amorphous SiO2 with 4.1 OH per nm², band of the O-H stretch of OH bonded to Si (2 modes per cell), 1.5 nm² cell by HSE06-D3(BJ) (remark: not checked against measurements; one small patch, and a learned potential made the glass) → IR band intensity per simulation cell (electric field along the surface normal) 74 km/mol
(111) face of silicon with one OH grafted onto each outermost silicon atom, band of the Si-O stretch of OH bonded to Si (mixed with the motion of the slab's own bonds; one mode per cell), in-plane cell area of 1.2 nm² by PBEsol (remark: not checked against measurements; an idealized termination; rough, from few k-points) → per-cell infrared absorption intensity summed over x and y in the surface plane 63 km/mol